Computed values

When Fe(C2H7O7P2)(H2O)4²⁺ (aq) (octahedral, sextet, ligand bound by 2 phosphoryl O, protonated at alcohol O and phosphoryl O ×3; ligand, in any protonation state: 1-hydroxyethane-1,1-diphosphonate) is calculated with B3LYP-D4/C-PCM with no outer waters, the bond length r(O-H) at the H bearing the most positive charge is 0.976 Å, the zero-point energy is 577.0 kJ/mol and the coordination number of Fe is 6.
When the band of the Si-N stretch of NH bonded to Hf and Si (2 modes per cell) at the reacting site after the step N-H* + Hf(NEtMe)4 → N-Hf(NEtMe)3* + HNEtMe on (0001)-oriented β-Si3N4 with 6.0 NH2 and 6.0 NH surface species per nm² (1.5 nm² cell) is calculated with r²SCAN+rVV10 (remark: such values missed their lab check in r2SCAN+rVV10; the product may have lower forms), the harmonic frequency ω of the band's lowest-frequency mode is 880 cm⁻¹ and the harmonic vibrational frequency of the band's highest mode is 886 cm⁻¹.
When CH2CHCHO adsorbed on Cu(111) is calculated with rev-vdW-DF2, the minimum adsorbate–surface C–Cu distance is 2.06 Å, the minimum adsorbate–surface O–Cu distance is 2.11 Å, the longest intra-adsorbate C-H bond length is 1.10 Å, the maximum C–C bond distance in the adsorbate is 1.44 Å and the r(C–O) within the adsorbate is 1.33 Å.
When CH3N(CH3)CHCHN(CH3)CH3(ads) → CH3N(CH2)CHCHN(CH3)CH3(ads) + H(ads) on Ni-terminated δ-Ni2Si(100) (axes b < a < c) is calculated with harmonic transition-state theory on rev-vdW-DF2 (remark: this method missed its lab check on barriers), the 200 °C forward rate constant, log10(k/s⁻¹) is 7.0, the 300 °C forward rate constant, log10(k/s⁻¹) is 8.1, the 400 °C forward rate constant, log10(k/s⁻¹) is 9.0, the log10 of the reverse reaction rate per site in s⁻¹ at unit coverages and 300 °C is 7.6 and the log10 of the fraction of gas-phase collisions with the surface that lead to reaction at 300 °C is 0.0.
We ran r²SCAN on HSE06 geometries on Ge on Al's site next to a vacancy of O in α-Al2O3 (R-3c) (charge 0, spin 1/2, about C1 symmetry, nucleus: O with 3 Al at 1.84 to 1.97 Å and 1 Ge at 1.95 Å, 1.95 Å from the atom with the most spin) (remark: the sign means little, as η is near 1) and found that its ¹⁷O quadrupole coupling constant is 2.27 MHz.
When ZrO2 in the tetragonal P42/nmc structure with Ga replacing 6.25% of the cations, charge-balanced by vacancies on 1.56% of the O sites (clamped to the polar phase's (111) plane at +3% biaxial strain, in its own lowest orientation, one quasi-random Zr30Ga2O63 cell) is calculated with r²SCAN+rVV10 (remark: the tetragonal cell is distorted, and is tetragonal only on average), the cell volume normalized per cation site is 34.44 Å³ and the mean in-plane stress (tensile positive) is 4.4 GPa.
When cubic NiAl (Pm-3m) (under a constant hydrostatic pressure of 8 GPa, in tension along [111], other stresses relaxed, stress and strain counted from the hydrostatic state) is calculated with r2SCAN meta-GGA, the smallest Christoffel matrix eigenvalue ρv² over all directions at 12.5% tensile strain is 21.8 GPa.
When two H trapped at one O vacancy in amorphous In–Ga–Zn–O with an In:Ga:Zn cation ratio of 10:1:1 (mean over sites) is calculated with HSE06 (relaxed in HSE06) (remark: a learned potential made the glass; not checked against measurements; in r2SCAN it would probably ionise first at some sites), the smallest activation energy for an elementary H jump between metal cations, charge state 0 is 0.97 eV.
When an H atom (neighbours Zn at 1.75 Å (which has 3 O), Zn at 1.89 Å (3 O); nearest O at 2.49 and 2.60 Å; H at 1.96 Å) with the most spin in its sphere at an O vacancy holding two H (charge +1; as two H on metals; the missing O was bonded to 4 Zn; nearest metals Zn at 1.8 Å, Zn at 1.9 Å, Zn at 1.9 Å, Zn at 2.1 Å and Ga at 3.5 Å) in amorphous In-Ga-Zn oxide (In:Ga:Zn = 5:1:6) is calculated with r2SCAN meta-GGA (remark: a learned potential made the glass; the structure isn't a minimum in HSE06; this form is never the stable one in HSE06), the spin-up minus spin-down s-electron count in the atomic PAW sphere is 0.176 electrons.
When B substituting for Si at the (211) twin boundary in C11b WSi2 (substituting on the most open Si site, one solute atom per 0.85 nm²) is calculated with r2SCAN meta-GGA (remark: not checked against measurements), the segregation energy relative to a substitutional site in bulk WSi2 (negative = favorable segregation) is -0.21 eV.
When F⁻ attack on an InF2(H2O)-OIn(OH)2(H2O) cluster representing In2O3 with In–O bond rupture in aqueous medium (3 further explicit waters, etchant at 1 mol/L, a path on which the metal first binds the new group) is calculated with ωB97M-V/C-PCM//B3LYP-D4 (remark: this method missed its lab check; the change with temperature is unreliable; the metal has fewer neighbors than in many solids, so may react far more easily than its film; the metal may hold too few waters; ωB97M-V's barriers on metals are below measured ones; forms with a further bridge, which can be much lower, were left out), the log10 of the Eyring rate constant per bond (s⁻¹) at 80 °C and 1 M etchant is 3.7.
When the gas-phase reaction Si(CF3)(OMe)3 → Si(OMe)3 + CF3 is calculated with r²SCAN-D4//PBE0-D3(BJ), the bond dissociation enthalpy (BDE) at 298 K is 357.8 kJ/mol.